When InLiSe (space group P4/mmm, no. 123) is calculated with PBEsol, the theoretical density is 4.539 g/cm3, the mean NN distance is 2.638 angstrom, the lattice parameter a is 3.681 angstrom, the unit-cell edge length c is 5.420 angstrom and the mean Se-site bond distance (CN = 6) is 2.638 angstrom. We ran r²SCAN on Al2BiAs (space group P-4m2, no. 115) and found that its theoretical density is 5.168 g/cm3, its mean NN distance is 2.562 angstrom, its lattice parameter a is 4.242 angstrom, its unit-cell edge length c is 6.033 angstrom and its mean Bi-site bond distance (CN = 4) is 2.693 angstrom. When SnMoS2Se2 (space group P3m1, no. 156) is calculated with PBE+D3(BJ), the theoretical density is 5.840 g/cm3, the mean NN distance is 2.552 angstrom, the lattice parameter a is 3.432 angstrom, the unit-cell edge length c is 12.18 angstrom and the mean Sn-site bond distance (CN = 6) is 2.626 angstrom. We ran PBEsol on Hf3NbC4 (space group Pm-3m, no. 221) and found that its theoretical density is 11.83 g/cm3, its mean NN distance is 2.281 angstrom, its lattice parameter a is 4.562 angstrom and its mean Nb-site bond distance (CN = 6) is 2.281 angstrom. We ran PBEsol on ZnCdGa4O8 (space group F-43m) (-1.5% biaxial strain in the (001) plane) and found that its theoretical density is 6.383 g/cm3, its mean NN distance is 1.993 angstrom, its shortest bond length from Zn to its first coordination sphere is 2.008 angstrom, its longest Zn bond length in the first coordination shell is 2.008 angstrom and its strain perpendicular to the (001) plane is 1.997 %. We ran PBE on BaRu2 (space group P6/mmm, no. 191) and found that its theoretical density is 7.218 g/cm3, its mean NN distance is 2.776 angstrom, its lattice parameter a is 4.130 angstrom, its unit-cell edge length c is 5.287 angstrom and its mean Ru-site bond distance (CN = 3) is 2.384 angstrom. We ran PBEsol on Mg3Zn2S5 (space group Immm, no. 71) and found that its theoretical density is 3.605 g/cm3, its mean NN distance is 2.530 angstrom, its lattice parameter a is 3.620 angstrom, its b-axis length is 5.123 angstrom, its unit-cell edge length c is 18.08 angstrom and its mean S-site bond distance (CN = 6) is 2.560 angstrom. We ran PBE on V6GaSi (space group Pm-3, no. 200) ((001) biaxial strain, ε = +3%) and found that its theoretical density is 6.040 g/cm3, its mean NN distance is 2.402 angstrom, its shortest bond length from Ga to its first coordination sphere is 2.652 angstrom, its longest Ga bond length in the first coordination shell is 2.731 angstrom and its strain perpendicular to the (001) plane is -2.699 %. We ran rev-vdW-DF2 on Zr4Pb4C5Ge3 (space group P3m1, no. 156) and found that its theoretical density is 7.194 g/cm3, its mean NN distance is 2.381 angstrom, its lattice parameter a is 3.781 angstrom, its unit-cell edge length c is 27.43 angstrom and its mean Zr-site bond distance (CN = 4) is 2.422 angstrom. When Ge3Si5 (space group Amm2, no. 38) is calculated with PBEsol, the theoretical density is 3.549 g/cm3, the mean NN distance is 2.374 angstrom, the lattice parameter a is 3.899 angstrom, the b-axis length is 7.802 angstrom, the unit-cell edge length c is 11.02 angstrom and the mean distance between the Ge site and its first-shell neighbors is 2.403 angstrom. When RuCuGa6 (space group P-6m2, no. 187) is calculated with PBEsol, the theoretical density is 7.737 g/cm3, the mean NN distance is 2.510 angstrom, the lattice parameter a is 4.324 angstrom, the unit-cell edge length c is 7.728 angstrom and the mean Ru-site bond distance (CN = 11) is 2.688 angstrom. When WNbSi2 (space group Pmc21) is calculated with PBE, the theoretical density is 9.226 g/cm3, the mean NN distance is 2.525 angstrom, the lattice parameter a is 4.131 angstrom, the b-axis length is 4.840 angstrom, the unit-cell edge length c is 5.993 angstrom and the mean Nb-site bond distance (CN = 7) is 2.621 angstrom. When GaAs (space group P63/mmc, no. 194) is calculated with PBEsol, the theoretical density is 6.378 g/cm3, the mean NN distance is 2.662 angstrom, the lattice parameter a is 3.692 angstrom, the unit-cell edge length c is 6.379 angstrom and the mean Ga-site bond distance (CN = 6) is 2.662 angstrom. As measured, GaAs (F-43m) has a density of 5.32 g/cm³ (semi-insulating). We ran PBEsol on Ag5NiSn2 (space group Pm, no. 6) and found that its theoretical density is 10.11 g/cm3, its mean NN distance is 2.804 angstrom, its lattice parameter a is 5.009 angstrom, its b-axis length is 4.626 angstrom, its unit-cell edge length c is 5.925 angstrom and its conventional unit-cell parameter β is 90.79 °. When VO2 (space group I41/amd) is calculated with PBE, the theoretical density is 4.175 g/cm3, the mean NN distance is 1.924 angstrom, the lattice parameter a is 3.767 angstrom, the unit-cell edge length c is 9.297 angstrom and the minimum V–neighbor distance d_min is 1.924 angstrom. When VO2 (P21/c) is measured, the density is 4.654 g/cm³. When Hg4TeSeS2 (space group Cm, no. 8) is calculated with r²SCAN, the theoretical density is 7.628 g/cm3, the mean NN distance is 2.619 angstrom, the lattice parameter a is 16.09 angstrom, the b-axis length is 4.354 angstrom, the unit-cell edge length c is 7.530 angstrom and the conventional unit-cell parameter β is 117.6 °. When MgAg4Sn (space group F-43m, no. 216) is calculated with PBE, the theoretical density is 7.888 g/cm3, the mean NN distance is 2.930 angstrom, the lattice parameter a is 7.850 angstrom and the mean Ag-site bond distance (CN = 6) is 2.775 angstrom. We ran PBEsol on wurtzite ZnS (space group P63mc) and found that its theoretical density is 4.199 g/cm3, its mean NN distance is 2.321 angstrom, its lattice parameter a is 3.785 angstrom, its unit-cell edge length c is 6.211 angstrom and its mean Zn-site bond distance (CN = 4) is 2.322 angstrom. In the lab, ZnS (P63mc) shows a density of 4.09 g/cm³ (wurtzite 2H, X-ray density) and a = 3.81, c = 6.24 Å (wurtzite 2H). We ran PBEsol on Cs4SnS4 (space group P-43m, no. 215) ((001) biaxial strain, ε = +1.2%) and found that its theoretical density is 3.830 g/cm3, its mean NN distance is 2.893 angstrom, its shortest bond length from Cs to its first coordination sphere is 3.489 angstrom, its longest Cs bond length in the first coordination shell is 3.690 angstrom and its strain perpendicular to the (001) plane is -0.749 %. We ran PBE on Eu3FeO (space group Pm-3m) (-2% biaxial strain in the (110) plane) and found that its theoretical density is 7.408 g/cm3, its mean NN distance is 2.642 angstrom, its shortest bond length from Eu to its first coordination sphere is 2.420 angstrom, its longest Eu bond length in the first coordination shell is 2.473 angstrom and its strain perpendicular to the (110) plane is 2.191 %. When ScLuO3 (space group I4/mcm, no. 140) is calculated with PBEsol, the theoretical density is 6.949 g/cm3, the mean NN distance is 2.129 angstrom, the lattice parameter a is 5.660 angstrom, the unit-cell edge length c is 7.994 angstrom and the mean Sc-site bond distance (CN = 4) is 2.322 angstrom. We ran PBE on NiAgIn (space group P63/mmc) and found that its theoretical density is 9.142 g/cm3, its mean NN distance is 2.700 angstrom, its lattice parameter a is 4.589 angstrom, its unit-cell edge length c is 5.604 angstrom and its mean Ag-site bond distance (CN = 11) is 2.867 angstrom. We ran PBE+D3(BJ) on Bi3Te2O (space group P-3m1, no. 164) and found that its theoretical density is 8.984 g/cm3, its mean NN distance is 2.855 angstrom, its lattice parameter a is 4.082 angstrom, its unit-cell edge length c is 23.01 angstrom and its mean O-site bond distance (CN = 3) is 2.373 angstrom. We ran PBE on cubic BaF2 (space group Fm-3m, no. 225) and found that its theoretical density is 4.720 g/cm3, its mean NN distance is 2.716 angstrom, its lattice parameter a is 6.272 angstrom and its mean Ba-site bond distance (CN = 8) is 2.716 angstrom. Experimentally, it has a density of 4.83 g/cm³ (cubic, 298 K) and a = 6.187 Å (fluorite type). We ran PBE+D3(BJ) on Mg2Sb2Te5 (space group P-3m1, no. 164) and found that its theoretical density is 5.962 g/cm3, its mean NN distance is 2.954 angstrom, its lattice parameter a is 4.229 angstrom, its unit-cell edge length c is 16.73 angstrom and its mean Mg-site bond distance (CN = 6) is 2.947 angstrom. When ZrSe2 (space group P42/nmc) is calculated with r2SCAN+D3(BJ), the theoretical density is 5.809 g/cm3, the mean NN distance is 2.673 angstrom, the lattice parameter a is 4.616 angstrom, the unit-cell edge length c is 6.687 angstrom and the minimum Zr–neighbor distance d_min is 2.673 angstrom. Experimentally, ZrSe2 (P-3m1) has a density of 5.47 g/cm³. When CsNa2 (space group P63/mmc) is calculated with LDA, the theoretical density is 2.050 g/cm3, the mean NN distance is 3.867 angstrom, the lattice parameter a is 7.279 angstrom, the unit-cell edge length c is 12.63 angstrom and the mean Na-site bond distance (CN = 6) is 3.713 angstrom. We ran PBE+D3(BJ) on AlB2P3 (space group P-6m2, no. 187) and found that its theoretical density is 2.550 g/cm3, its mean NN distance is 2.005 angstrom, its lattice parameter a is 3.224 angstrom, its unit-cell edge length c is 20.48 angstrom and its mean P-site bond distance (CN = 3) is 2.034 angstrom. We ran LDA on MnSe2 (space group Pa-3, no. 205) and found that its theoretical density is 7.463 g/cm3, its mean NN distance is 2.375 angstrom, its lattice parameter a is 5.744 angstrom and its mean Se-site bond distance (CN = 4) is 2.421 angstrom. We ran rev-vdW-DF2 on InGaCl2Br2 (space group C2/m) and found that its theoretical density is 4.274 g/cm3, its mean NN distance is 2.592 angstrom, its lattice parameter a is 11.55 angstrom, its b-axis length is 3.691 angstrom, its unit-cell edge length c is 8.176 angstrom and its conventional unit-cell parameter β is 112.2 °. When CuLi2Sn (space group Fm-3m) is calculated with PBE, the theoretical density is 5.157 g/cm3, the mean NN distance is 2.737 angstrom, the lattice parameter a is 6.322 angstrom and the mean Cu-site bond distance (CN = 8) is 2.737 angstrom. We ran rVV10 on KSbSTe (space group Pmm2, no. 25) and found that its theoretical density is 4.196 g/cm3, its mean NN distance is 2.939 angstrom, its lattice parameter a is 4.311 angstrom, its b-axis length is 6.140 angstrom, its unit-cell edge length c is 14.38 angstrom and its mean distance between the K site and its first-shell neighbors is 3.090 angstrom.